Computed values

[r2SCAN] NiPdCuSb in F-43m: interband ε2 (0.5 eV) = 23, interband ε2 (0.75 eV) = 6.7, interband ε2 (1 eV) = 3.6, interband ε2 (1.25 eV) = 4.9, interband ε2 (1.5 eV) = 7.9, interband ε2 (2 eV) = 8.0
[r2SCAN] YMg2Au4In in R-3m: nearest neighbours (Mg–Au) = 2.78 Å, nearest neighbours (Au–In) = 2.90 Å, nearest neighbours (Y–Au) = 3.03 Å
[r2SCAN] triclinic Mg2B2O5: elastic constant (C44) = 86.8 GPa, elastic constant (C55) = 54.9 GPa, elastic constant (C66) = 54.6 GPa, elastic constant (C14) = -4.0 GPa, elastic constant (C15) = 12.0 GPa, elastic constant (C16) = -6.7 GPa
[r2SCAN+U] V(CO3)2 in I-42d: electrons per atom (filled shells, V 3d) = 2.9, band centre from the valence band top (filled shells, V 3d) = -3.45 eV, electrons per atom (filled shells, C 2p) = 1.4, band centre from the valence band top (filled shells, C 2p) = -6.66 eV, electrons per atom (filled shells, O 2p) = 4.7, band centre from the valence band top (filled shells, O 2p) = -3.95 eV
[r2SCAN+rVV10] Au3Sn2Sb2 in C2/m (remark: metallic, and in good metals electrons carry most of the heat): bulk over shear modulus = 3.86, longitudinal sound speed = 3.21 km/s, transverse sound speed = 1.41 km/s, mean sound speed = 1.59 km/s, Debye temperature = 164 K, minimum lattice thermal conductivity = 0.40 W/(m K)
[r2SCAN shifted to the HSE06 gap] NaYb2OsO6 in Pmn21: refractive index at long wavelengths = 2.15, electronic permittivity = 4.64, refractive index at 589 nm = 2.29, birefringence at long wavelengths = 0.256, birefringence at 589 nm = 0.354, onset of direct absorption at 1 per μm = 3.25 eV
[HSE06] RbZnRhF6 in Imma: calculated band gap = 3.66 eV
[r2SCAN] TiIrPtGa in I-4m2: field gradient Vzz (Ti) = -1.60 ×10²¹ V/m², field gradient's asymmetry (Ti) = 0.00, quadrupole coupling size (Ti) = 9.56 MHz, highest NQR line (Ti) = 2.05 MHz, field gradient Vzz (Ga) = 1.96 ×10²¹ V/m², field gradient's asymmetry (Ga) = 0.00
[r2SCAN+U] Ba3Ni2NpO9 in P-3m1: nearest neighbours (Ni–O) = 2.01 Å, nearest neighbours (Np–O) = 2.05 Å, nearest neighbours (Ba–O) = 2.74 Å
[r2SCAN] Zr5Ga2C3 in R-3m: field gradient Vzz (Ga) = -17.1 ×10²¹ V/m², field gradient's asymmetry (Ga) = 0.00, quadrupole coupling size (Ga) = 70.8 MHz, highest NQR line (Ga) = 35.4 MHz
[r2SCAN] Sc2Ni2Sn in Immm: shear modulus = 32.8 GPa, Young's modulus = 89.9 GPa, Poisson ratio = 0.37, density = 6.33 g/cm³, hydrostatic bulk modulus = 112 GPa, universal anisotropy index = 1.9
[HSE06] CrP2O7 in P2_1: calculated band gap = 2.09 eV
[r2SCAN] Y5Ni6 in Cmmm: reflectance (450 nm) = 56 %, reflectance (550 nm) = 59 %, reflectance (633 nm) = 61 %, reflectance (650 nm) = 61 %
[HSE06] SrBi2FeO6 in R3: calculated band gap = 0.47 eV
[r2SCAN+U] CaBi2NiO6 in P2_1/c: calculated band gap = 1.10 eV
[r2SCAN] Zr2Co3Ga in P6_3/mmc: wavelength (dip in reflectance) = 660 nm, reflectance (dip in reflectance) = 56 %
[r2SCAN+rVV10 shifted to the HSE06 gap] C8H8O2S2 in P-1: refractive index at 589 nm (at 30° from a) = 1.89, refractive index at 589 nm (at 31° from b) = 2.00, refractive index at 589 nm (at 18° from c) = 3.60
[r2SCAN+U] RbMnO2 in P-1: electrons per atom (filled shells, Rb 4p) = 5.9, band centre from the valence band top (filled shells, Rb 4p) = -10.29 eV, electrons per atom (filled shells, Mn 3d) = 5.0, band centre from the valence band top (filled shells, Mn 3d) = -3.01 eV, electrons per atom (filled shells, O 2p) = 5.1, band centre from the valence band top (filled shells, O 2p) = -2.39 eV
[r2SCAN+rVV10] ThNAt in P4/nmm: distance to the next valence band = 0.00 eV
[r2SCAN+rVV10] Ce2SnBr8 in C2/m: net moment = 0.00 μB per atom
[r2SCAN] LiPaAsN in P4/nmm: mean Bader basin volume (Li) = 3.5 Å³, mean Bader basin volume (Pa) = 18.1 Å³, mean Bader basin volume (As) = 33.5 Å³, mean Bader basin volume (N) = 11.2 Å³
[r2SCAN] Sc5Sn2Si2 in Cmce (remark: metallic, and in good metals electrons carry most of the heat): bulk over shear modulus = 1.94, longitudinal sound speed = 5.46 km/s, transverse sound speed = 3.02 km/s, mean sound speed = 3.36 km/s, Debye temperature = 360 K, minimum lattice thermal conductivity = 0.83 W/(m K)
[r2SCAN] Na2PdH2 in I4/mmm: quadrupole coupling size (Pd) = 324 MHz, highest NQR line (Pd) = 97.2 MHz, field gradient Vzz (H) = 0.86 ×10²¹ V/m², field gradient's asymmetry (H) = 0.00, quadrupole coupling size (H) = 0.060 MHz, highest NQR line (H) = 0.045 MHz
[r2SCAN] Sr8NiAu2 in C2/m: elastic constant (C11) = 36.5 GPa, elastic constant (C12) = 16.8 GPa, elastic constant (C13) = 13.6 GPa, elastic constant (C22) = 32.8 GPa, elastic constant (C23) = 14.8 GPa, elastic constant (C33) = 33.4 GPa